crystal, symmetry, case, theory, remark, highest phonon wavenumber at q = 0 (without LO–TO splitting) [cm⁻¹]
cubic Sr4Ga6O12Te, No. 217, lattice parameters set to Sr4Al6O12Te values, DFT (r2SCAN), without LO-TO splitting, 877
tetragonal ZrAgZnIn, No. 99, -, HISS, without LO-TO splitting, 187
Ca2SnF8, C2/m, +0.75% shear strain between [010] and [001], DFT-PBEsol, without LO-TO splitting, 604
tetragonal Pd4S, No. 114, -, hybrid DFT (HSE06), without LO-TO splitting, 344